First-principles data

Within GGA-PBEsol, cubic Nb3Cr3N [Fd-3m] (wavelength: 633, thickness: 10) is found to have a yellowness b* of 3, a chroma C* of 3, a share of sunlight that a flat surface absorbs of 36 %, a transmittance of daylight through a film 10 nm thick of 12 %, a width of the hyperbolic range of photon energy of 0.00 eV and a contrast of the reflectance between polarisations at 633 nm of 0 points.